Simulation summary

With r2SCAN, we obtain for gittinsite (ZrCaSi<sub>2</sub>O<sub>7</sub>) (evaluated at temperature T = 600 K) a cubic anharmonic force as a percentage of the harmonic force at classical thermal displacements of 19, a four-phonon scattering as a percentage of all scattering of heat-carrying phonons of 30 and a wave-like tunneling share of κ<sub>L</sub> in percent of 36.
With r2SCAN, we obtain for Ta<sub>6</sub>Mg<sub>3</sub>O<sub>11</sub> [#164] (evaluated at temperature T = 300 K) a cubic anharmonic force as a percentage of the harmonic force at classical thermal displacements of 12, a four-phonon scattering as a percentage of all scattering of heat-carrying phonons of 2 and a wave-like tunneling share of κ<sub>L</sub> in percent of 1.
Calculations on GdY3V4O16 [C222] (at 300 K) with r2SCAN yield a cubic anharmonic force as a percentage of the harmonic force at classical thermal displacements of 13, a four-phonon scattering as a percentage of all scattering of heat-carrying phonons of 7 and a wave-like tunneling share of κ<sub>L</sub> in percent of 9.
Calculations on RuZnLaSrO<sub>6</sub> [#7] (evaluated at temperature T = 600 K) with r2SCAN yield a cubic anharmonic force as a percentage of the harmonic force at classical thermal displacements of 22, a four-phonon scattering as a percentage of all scattering of heat-carrying phonons of 14 and a wave-like tunneling share of κ<sub>L</sub> in percent of 36.
With r2SCAN+rVV10, we obtain for Bi<sub>2</sub>Ba<sub>3</sub> [#164] (evaluated at temperature T = 600 K) a cubic anharmonic force as a percentage of the harmonic force at classical thermal displacements of 29, a four-phonon scattering as a percentage of all scattering of heat-carrying phonons of 21 and a wave-like tunneling share of κ<sub>L</sub> in percent of 19.
With r2SCAN+U, we obtain for FePdPt2O6 [Cmmm] (at 600 K) a cubic anharmonic force as a percentage of the harmonic force at classical thermal displacements of 17, a four-phonon scattering as a percentage of all scattering of heat-carrying phonons of 12 and a wave-like tunneling share of κ<sub>L</sub> in percent of 2.
Calculations on κ-Ga<sub>2</sub>O<sub>3</sub> [#33] (evaluated at temperature T = 600 K) with r2SCAN yield a cubic anharmonic force as a percentage of the harmonic force at classical thermal displacements of 19, a four-phonon scattering as a percentage of all scattering of heat-carrying phonons of 31 and a wave-like tunneling share of κ<sub>L</sub> in percent of 55.
Calculations on AuLiF<sub>4</sub> [#15] (evaluated at temperature T = 300 K) with r2SCAN yield a cubic anharmonic force as a percentage of the harmonic force at classical thermal displacements of 19, a four-phonon scattering as a percentage of all scattering of heat-carrying phonons of 12 and a wave-like tunneling share of κ<sub>L</sub> in percent of 14.
With r2SCAN, we obtain for Ta<sub>2</sub>ThO<sub>7</sub> [#12] (evaluated at temperature T = 300 K) a cubic anharmonic force as a percentage of the harmonic force at classical thermal displacements of 12, a four-phonon scattering as a percentage of all scattering of heat-carrying phonons of 16 and a wave-like tunneling share of κ<sub>L</sub> in percent of 24.
Calculations on RuP<sub>3</sub>O<sub>9</sub> [#2] (evaluated at temperature T = 600 K) with r2SCAN yield a cubic anharmonic force as a percentage of the harmonic force at classical thermal displacements of 19, a four-phonon scattering as a percentage of all scattering of heat-carrying phonons of 35 and a wave-like tunneling share of κ<sub>L</sub> in percent of 20.
Calculations on CoTa<sub>2</sub> [#140] (evaluated at temperature T = 600 K) with r2SCAN yield a cubic anharmonic force as a percentage of the harmonic force at classical thermal displacements of 16, a four-phonon scattering as a percentage of all scattering of heat-carrying phonons of 9 and a wave-like tunneling share of κ<sub>L</sub> in percent of 1.
Calculations on ScBaS<sub>2</sub>F [#123] (evaluated at temperature T = 600 K) with r2SCAN yield a cubic anharmonic force as a percentage of the harmonic force at classical thermal displacements of 25, a four-phonon scattering as a percentage of all scattering of heat-carrying phonons of 15 and a wave-like tunneling share of κ<sub>L</sub> in percent of 14.
With r2SCAN+rVV10, we obtain for GaCuTeSe [#9] (evaluated at temperature T = 300 K) a cubic anharmonic force as a percentage of the harmonic force at classical thermal displacements of 21, a four-phonon scattering as a percentage of all scattering of heat-carrying phonons of 13 and a wave-like tunneling share of κ<sub>L</sub> in percent of 1.
Calculations on PuNiSrO<sub>6</sub> [#15] (evaluated at temperature T = 600 K) with r2SCAN+U yield a cubic anharmonic force as a percentage of the harmonic force at classical thermal displacements of 21, a four-phonon scattering as a percentage of all scattering of heat-carrying phonons of 9 and a wave-like tunneling share of κ<sub>L</sub> in percent of 16.
Calculations on InHgPSe [#160] (evaluated at temperature T = 300 K) with r2SCAN+rVV10 yield a cubic anharmonic force as a percentage of the harmonic force at classical thermal displacements of 21, a four-phonon scattering as a percentage of all scattering of heat-carrying phonons of 35 and a wave-like tunneling share of κ<sub>L</sub> in percent of 3.
Calculations on BaTb2ZnO5 [Pnma] (at 600 K) with r2SCAN yield a cubic anharmonic force as a percentage of the harmonic force at classical thermal displacements of 21, a four-phonon scattering as a percentage of all scattering of heat-carrying phonons of 14 and a wave-like tunneling share of κ<sub>L</sub> in percent of 34.
Calculations on ordered In<sub>0.25</sub>Ga<sub>0.75</sub>N [#156] (evaluated at temperature T = 300 K) with r2SCAN yield a cubic anharmonic force as a percentage of the harmonic force at classical thermal displacements of 15, a four-phonon scattering as a percentage of all scattering of heat-carrying phonons of 5 and a wave-like tunneling share of κ<sub>L</sub> in percent of 0.00.
Calculations on CrN2 [P-6m2] (at 300 K) with r2SCAN yield a cubic anharmonic force as a percentage of the harmonic force at classical thermal displacements of 10, a four-phonon scattering as a percentage of all scattering of heat-carrying phonons of 1 and a wave-like tunneling share of κ<sub>L</sub> in percent of 0.00.
With r2SCAN+rVV10, we obtain for Ba<sub>3</sub>BPS<sub>7</sub> [#62] (evaluated at temperature T = 300 K) a cubic anharmonic force as a percentage of the harmonic force at classical thermal displacements of 17, a four-phonon scattering as a percentage of all scattering of heat-carrying phonons of 13 and a wave-like tunneling share of κ<sub>L</sub> in percent of 28.
Calculations on KP4N7 [Pnma] (at 600 K) with r2SCAN yield a cubic anharmonic force as a percentage of the harmonic force at classical thermal displacements of 16, a four-phonon scattering as a percentage of all scattering of heat-carrying phonons of 19 and a wave-like tunneling share of κ<sub>L</sub> in percent of 19.
Calculations on ZnAlPSe [R3m] (at 300 K) with r2SCAN yield a cubic anharmonic force as a percentage of the harmonic force at classical thermal displacements of 18, a four-phonon scattering as a percentage of all scattering of heat-carrying phonons of 12 and a wave-like tunneling share of κ<sub>L</sub> in percent of 0.00.
With r2SCAN+U, we obtain for SmCrO3 [Pnma] (at 300 K) a cubic anharmonic force as a percentage of the harmonic force at classical thermal displacements of 14, a four-phonon scattering as a percentage of all scattering of heat-carrying phonons of 4 and a wave-like tunneling share of κ<sub>L</sub> in percent of 4.
Calculations on SnTiCa<sub>2</sub>Si<sub>2</sub>O<sub>10</sub> [#2] (evaluated at temperature T = 300 K) with r2SCAN yield a cubic anharmonic force as a percentage of the harmonic force at classical thermal displacements of 14, a four-phonon scattering as a percentage of all scattering of heat-carrying phonons of 18 and a wave-like tunneling share of κ<sub>L</sub> in percent of 20.
Calculations on columbite-type V<sub>2</sub>NiO<sub>6</sub> [#60] (evaluated at temperature T = 300 K) with r2SCAN+U yield a cubic anharmonic force as a percentage of the harmonic force at classical thermal displacements of 14, a four-phonon scattering as a percentage of all scattering of heat-carrying phonons of 5 and a wave-like tunneling share of κ<sub>L</sub> in percent of 12.